First-principles data

Compound; Symmetry; Functional; Average volume per atom [Å³/atom]
AuGaSe2; I-42m, No. 121; r2SCAN; 26.7
LaCoGeN; P4/nmm, No. 129; r2SCAN; 15.9